Calculated properties

| Crystal | System | Theory | Remark | Result |
|---|---|---|---|---|
| 3C-SiC | V_C, charge state +2, free-carrier scattering neglected, defect concentration 1 × 10²⁰ cm⁻³ | HSE06 (partly with r2SCAN force constants) + T-matrix and Boltzmann transport | the same calculation in r2SCAN missed its lab check on dopants that give free carriers; the defect's scattering is probably a little low; may not be converged in the phonon mesh; from a small supercell, whose images affect the defect strongly; a lower structure may have been missed; this charge state may not be the stable one | phonon thermal conductivity at 300 K with mean free paths limited to 20 nm by boundary scattering 29.9 W/m-K; phonon thermal conductivity at 300 K with mean free paths limited to 100 nm by boundary scattering 62.6 W/m-K; phonon thermal conductivity at 300 K with mean free paths limited to 1000 nm by boundary scattering 105 W/m-K |
| amorphous SiO2 on β-Ga2O3(001) | Ga atom (bonded to 6 O at 1.91 to 2.23 Å; 3.9 Å into the β-Ga2O3 from the interface) in a stack | HSE06 | one small model of the interface | ground-state intrinsic atomic orbital (IAO) charge on the gallium atom 1.12 e |